compound; symmetry; method; remark; result
CaNiGa3; Cmcm, no. 63; r2SCAN; -; DOS(E_F) 0.28 per eV per atom
Cu11As3; Amm2, no. 38; r2SCAN; -; "imaginary dielectric function ε_2 (interband only) at 0.5 eV 88; imaginary dielectric function ε_2 (interband only) at 0.75 eV 68; imaginary dielectric function ε_2 (interband only) at 1 eV 45; imaginary dielectric function ε_2 (interband only) at 1.25 eV 35; imaginary dielectric function ε_2 (interband only) at 1.5 eV 32; imaginary dielectric function ε_2 (interband only) at 2 eV 24"
Zr6Bi2P; P-62m; r2SCAN; -; "hyperbolic window width 0.00 eV; absorptive part ε_2 of the interband dielectric function averaged from 800 to 2500 nm 34"
Sc2VO5; Pna2_1, no. 33; r²SCAN+U; -; "opposite-spin valence band edge below the VBM 1.68 eV; energy of the other spin channel's band edge above the conduction band minimum 0.81 eV"
YFe4B; P6/mmm, no. 191; r2SCAN; -; "average partial charge on yttrium by Bader partitioning 1.63 e; average partial charge on iron by Bader partitioning -0.19 e; average partial charge on boron by Bader partitioning -0.88 e"
Mn2IrO6; Pnnm, no. 58; r²SCAN+U; -; magnetization M 0.56 μB per atom
Cd4ZnO5; I4; r2SCAN; -; "bulk modulus divided by modulus of rigidity 2.79; longitudinal elastic wave velocity (v_l) 5.20 km s⁻¹; v_t 2.56 km s⁻¹; average acoustic velocity 2.87 km s⁻¹; Θ_D 370 K; lower limit of lattice thermal conductivity 1.1 W/mK"
SnS; Cmc2_1, no. 36; r²SCAN + SOC; -; "valence-band spin-splitting energy 1 meV; spin splitting of the conduction band 0.00 meV; conduction-band spin-splitting coefficient α 0.05 eV Å"
Fe2TiO5; Cmcm; r²SCAN+U; -; "average volume of iron atoms by Bader partitioning 7.9 Å^3; average volume of titanium atoms by Bader partitioning 7.1 Å^3; average volume of oxygen atoms by Bader partitioning 13.8 Å^3"
HfPtCu; Cmcm, no. 63; r2SCAN; -; "imaginary dielectric function ε_2 (interband only) at 0.5 eV 36; imaginary dielectric function ε_2 (interband only) at 0.75 eV 32; imaginary dielectric function ε_2 (interband only) at 1 eV 32; imaginary dielectric function ε_2 (interband only) at 1.25 eV 27; imaginary dielectric function ε_2 (interband only) at 1.5 eV 25; imaginary dielectric function ε_2 (interband only) at 2 eV 13"
Cs2NaVF6; C2/m; r²SCAN+U; -; magnetization M 0.20 μB per atom
Y3Pd4Ge4; Immm, no. 71; r2SCAN; -; "CIE L* 71; redness (a*) 4; CIE b* 11; CIELAB chroma C* 12"
ZrNi2Zn; Fm-3m, no. 225; r2SCAN; -; "unscreened plasma frequency 4.95 eV; rms band velocity at the Fermi level 4.46 ×10⁵ m/s; ρ·λ 9.33 ×10⁻¹⁶ Ω m²"
Ag2ZnAl2; C2/c, no. 15; r2SCAN; -; "hyperbolic window width 0.00 eV; absorptive part ε_2 of the interband dielectric function averaged from 800 to 2500 nm 33"
Sr2Pd5Pt5; Pmmm, no. 47; r2SCAN; -; "unscreened plasma frequency 4.39 eV; rms band velocity at the Fermi level 4.59 ×10⁵ m/s; ρ·λ 12.5 ×10⁻¹⁶ Ω m²; ħω_p,min 3.75 eV; ħω_p (max) 4.85 eV; resistivity scaling figure of merit ρλ for the best axis 9.15 ×10⁻¹⁶ Ω m²"
LaAcCuSe4; P2_1/m, no. 11; r²SCAN+rVV10; -; "n(La 5d) per atom summed over filled states 1.8; n(La 4f) per atom summed over filled states 0.2; DOS-weighted average of E − E_F over occupied La 4f states -2.12 eV; n(Cu 3d) per atom summed over filled states 9.7; DOS-weighted average of E − E_F over occupied Cu 3d states -2.75 eV; n(Ac 6d) per atom summed over filled states 1.8"
BiMn(BO3)2; P-1; r²SCAN+U; -; mean atomic volume 10.9 A^3/atom
Ca2Zn2P3; C2/m, no. 12; r2SCAN; -; energy offset between the first and second valence bands 0.46 eV
InTc3O12; R3c, no. 161; r2SCAN; -; "distance to the convex hull 0.0 meV atom⁻¹; cohesive energy of the solid 4.96 eV/atom; D_calc 3.15 g/cm3"
Ni4RhGa5; P4/mmm; r2SCAN; -; "modulus of rigidity (G) 56.2 GPa; modulus of elasticity in tension 153 GPa; Poisson's ratio 0.36; D_calc 9.30 g/cm3; bulk modulus 184 GPa; universal anisotropy factor A_U 2.6"
Rh4Ir2Pt3; C2/m; r2SCAN; -; "unscreened free-carrier plasma energy ħω_p 6.95 eV; unscreened plasma energy (minimum over polarisation directions) 6.46 eV; −Re(ε)/Im(ε) at a wavelength of 633 nm 1.0; solar absorptivity of the opaque material 18 %; daylight transmission at 10 nm thickness 11 %; hyperbolic window width 0.00 eV"
MgPd5Se; P4/mmm; r2SCAN; -; "electric field gradient V_zz at Mg -0.05 ×10²¹ V/m²; EFG asymmetry (Mg) 0.00; Mg quadrupolar coupling constant C_Q (absolute value) 0.248 MHz; position of the highest-frequency peak in the magnesium NQR spectrum 0.074 MHz; electric field gradient V_zz at Se 1.02 ×10²¹ V/m²; EFG asymmetry (Se) 0.00"
Y2Pd3AuGe4; P-4m2, no. 115; r2SCAN; -; "real part of the dielectric constant at a wavelength of 633 nm -5.2; imaginary part of the dielectric constant at a wavelength of 633 nm 13"
Y3Pd7Si4; C2/m; r2SCAN; metallic, and in good metals electrons carry most of the heat; "bulk modulus divided by modulus of rigidity 2.32; longitudinal elastic wave velocity (v_l) 5.26 km s⁻¹; v_t 2.75 km s⁻¹; average acoustic velocity 3.08 km s⁻¹; Θ_D 356 K; lower limit of lattice thermal conductivity 0.90 W/mK"
K3NbSe4; Pnma, no. 62; HSE06; -; "calculated minimum vertical gap between the valence and conduction bands 2.66 eV; calculated E_gap with SO coupling 2.64 eV"
NbRhPt; Cmcm; r2SCAN; -; "Nb–Rh nearest-neighbor distance 2.65 Å; distance between nearest platinum atoms 2.74 Å"
TiPdSb; P-62m, no. 189; r2SCAN; -; "N_3d(E_F) of Ti in states/(eV·Ti atom) 0.30; N_4d(E_F) of Pd in states/(eV·Pd atom) 0.026; N_5s(E_F) of Sb in states/(eV·Sb atom) 0.002; N_5p(E_F) of Sb in states/(eV·Sb atom) 0.022"
VSeI; I-4m2, no. 119; r²SCAN+rVV10; -; E(VB) − E(VB−1) in the spin channel of the valence-band maximum 0.00 eV
LaRh6SiSb3; P-6m2, no. 187; r2SCAN; -; "volume-normalized absorption cross section of a small nanosphere in water (400–700 nm) 13 μm²/μm³; volume-normalized absorption cross section of a small nanosphere in water (700–1350 nm) 4.7 μm²/μm³"
Rh5B2; C2/c; r2SCAN; -; "unscreened free-carrier plasma energy ħω_p 2.80 eV; unscreened plasma energy (minimum over polarisation directions) 2.57 eV; −Re(ε)/Im(ε) at a wavelength of 633 nm 0.52; solar absorptivity of the opaque material 30 %; daylight transmission at 10 nm thickness 20 %; hyperbolic window width 0.00 eV"
Ba2Pd6InGe; C2/m, no. 12; r2SCAN; -; "average partial charge on barium by Bader partitioning 1.33 e; average partial charge on palladium by Bader partitioning -0.53 e; average partial charge on indium by Bader partitioning 0.35 e; average partial charge on germanium by Bader partitioning 0.18 e"
CoTeI; Pmmn, no. 59; r²SCAN+rVV10; -; magnetization M 0.00 μB per atom